S2 Ta1 Tl3 (P-6m2)
functional: r2SCAN+rVV10
bulk modulus: 53 GPa

ordered Mg0.5Hg0.125Cd0.25Zn0.125Sb2 (P1), (1 -1 0) facet
functional: r2SCAN+rVV10
surface energy: 0.4 J/m2

Cu2 Hg1 Si1 Te4 (I-42m), temperature: 600, bands: hse06, carriers: electrons, doping: 19
functional: strained cells' levels (r2SCAN, without spin-orbit coupling)
electrons' deformation potential: 4.5 eV

S2 Ta3 (Aem2)
functional: r2SCAN+rVV10
transmittance of daylight through a film 10 nm thick: 21 %
plasmonic quality −ε1/ε2 at 633 nm: 0.00
reflectance at 633 nm: 51 %
contrast of the reflectance between polarisations at 633 nm: 7 points